Simulation summary

## SrCaO2 in R-3m, at 4 GPa
PET-MAD-S 1.6 (machine-learned potential) results
VRH shear modulus G: 70.69 GPa
modulus of elasticity (Hill average): 174.0 GPa
C11: 193.9 GPa
C12: 59.35 GPa
C13: 65.89 GPa
C33: 198.4 GPa

## PtCoOSe in R3m, -1.5% uniaxial strain along [11-20]
CHGNet 0.3.0 (machine-learned potential) results
E(ε) − E(0): 0.316 meV atom⁻¹
σ (uniaxial, tension positive): -0.360 GPa

## Ge1 O4 Ti1 in I4_1md
SevenNet-0 (machine-learned potential) results
heat of formation: -2.32 eV per atom

## SrHfO3 in Cmcm
GGA-PBE results
atomic volume: 13.9 Å³/atom